compound  case  theory  remark  E_B(Ga 2p3/2) (adsorbate-free surface E_vac = 0, calibrated to one experimental line) [eV]
pristine β-Ga2O3(010)  surface Ga atom (bonded to 3 O, and to F of the adsorbate; 0.1 Å below the adsorbate-free surface's top heavy atom) beside reacted hexafluorobutadiene (split into F (on Ga) and C4F5 (on Ga and O)), adsorbate coverage of 0.73 per nm²  HSE06 ΔSCF on r2SCAN+rVV10 geometries  its lab check passed, but had no case like this; the surface is metastable, as it has a lower form; its calibration, in a metal, may not carry over; other products may be lower  1123.27